Calculated properties

| Compound | Space group | Case | Theory | Remark | Result |
|---|---|---|---|---|---|
| MoN | Pnma | interstitial titanium diffusion, a > c > b | HSE06 on r²SCAN geometries | not checked against measurements; the perfect host can distort, which makes this less sure; a hybrid on so coarse a k-mesh is unreliable in a metal | migration barrier (along [100]) 1.89 eV |
| the (11-22) twin boundary in WC-type TaN | - | - | RPBE | not checked against measurements | grain boundary energy 2.413 J/m² |
| In-Ga-Zn oxide (amorphous, 1:1:4 metal atomic ratio) | - | O atom (bonded to 1 Ga and 2 Zn; to 1 In, 1 Ga and 2 Zn without the defect; 2.83 Å from the defect) at an O vacancy holding one H (charge -1; as H on metal; the missing O was bonded to 1 In and 2 Zn; nearest metals Zn at 1.9 Å, Zn at 1.9 Å, In at 2.5 Å, Zn at 3.0 Å and Ga at 3.1 Å) | LAK on r²SCAN geometries | such values missed their lab check; a learned potential made the glass; metals trap two of the electrons, and in HSE06 such forms are almost never as stable as charge +1; includes a lasting rearrangement of the glass | quadrupole coupling C_Q of ¹⁷O 3.67 MHz |
| Nd-doped polar orthorhombic ZrO$_{2}$ (Pca2₁) with Nd on 6.25% of cation sites and charge-compensating vacancies on 1.56% of O sites | - | cell and ions relaxed to zero stress, single Zr$_{30}$Nd$_{2}$O$_{63}$ SQS cell, single-domain state, 1 along the long axis, 3 along P measured from the fluorite phase | LDA | not checked against measurements | elastic constant C11 373 GPa; elastic constant C22 369 GPa; elastic constant C33 355 GPa; elastic constant C23 127 GPa; elastic constant C13 126 GPa; elastic constant C12 156 GPa |
| α-Al$_{2}$O$_{3}$ | R$\bar{3}$c | O$_{i}$–O$_{i}$ complex, charge -1, spin 1/2, about C1 symmetry, nucleus: Al with 7 O at 1.89 to 2.17 Å, 1.91 Å from the atom with the most spin | DD-PBE0 on HSE06 geometries | this charge is never the stable one; the isotropic part lacks core polarization | isotropic ²⁷Al hyperfine coupling a -44.6 MHz; axial ²⁷Al hyperfine coupling b (A∥ = a + 2b) 0.96 MHz |
| OH adsorbed on hydroxylated monoclinic HfO2(-111), with 2.3 terminal OH and 2.3 bridging OH per nm² | - | coverage 0.76 per nm², intact | r²SCAN+rVV10 | - | deformation energy of the surface 2.69 eV; deformation energy of the adsorbate 0.00 eV; interaction energy of the deformed adsorbate and surface -4.47 eV; nonlocal dispersion term of the adsorption energy -0.17 eV; zero-point energy change on adsorption 0.16 eV; highest harmonic wavenumber of the adsorbate 3795 cm-1 |
| product complex of the gas-phase protolysis RuCp2 + HCl → RuCpCl + CpH | - | multiplicity = 1 | ωB97M-V//ωB97X-D3(BJ) | not checked against measurements | enthalpy at 298 K relative to the separated reactants 55.8 kJ/mol |
| surface reaction cyclo[C(CH$_{2}$CH$_{3}$)(SiCl$_{2}$)CHCHCHCH](ads) → EtCp(ads) + SiCl$_{2}$(ads) on Si-terminated IrSi(011) (b < a < c setting) | - | - | r²SCAN+rVV10//rev-vdW-DF2 | not checked against measurements | reaction energy (each species adsorbed separately) 0.15 eV |
| clean Ru(0001) surface | - | trichloro(cyclopentadienyl)hafnium adsorbed on a full inhibitor layer of aniline (bound by aniline → C6H6N* + ½ H2; 1.9 per nm²), 1.57 nm² periodic slab, gas held at 10 Pa | transition-state theory on r²SCAN+rVV10 | not checked against measurements; with estimated vibrations | log10 of the equilibrium fractional coverage by the intact molecule, ignoring reactions (250 °C) 0.0 |
| the aqueous cleavage of the Si-Ge bond of SiH(OH)2-GeH3 (a cluster model of SiGe) by HF2⁻ | - | 3 further explicit waters, etchant at 1 mol/L, associative path | ωB97M-V/SMD//B3LYP-D4 | this method missed its lab check; the change with temperature is unreliable; ωB97M-V's barriers for Ge and SiGe are far above those from measured etch rates | Gibbs energy barrier at 80 °C (largest rise from the reactants or any minimum reached first) 56.1 kJ/mol; log10 of the Eyring rate per bond in s⁻¹ (80 °C, 1 mol/L of etchant) 4.6 |
| gaseous BH3(NHMe2) | - | name: (dimethylamine)trihydridoboron | ωB97M-V//ωB97X-D3(BJ) | - | H 1s share of the orbital emptied by vertical ionization 54 %; B 2p share of the orbital emptied by vertical ionization 39 %; share of the orbital emptied by vertical ionization that lies outside the free atoms' occupied shells 5 %; root-mean-square radius of the orbital emptied by vertical ionization 1.4 Å |
| Rh(CH$_{2}$CHCH)(CO)$_{2}$/Rh(211) | - | - | r²SCAN+rVV10//rev-vdW-DF2 | the same calculation in rev-vdW-DF2 missed its lab check; the slab's lower magnetic state isn't used | formation energy (against Rh(s), CH4(g), H2O(g) and H2(g)) 4.25 eV |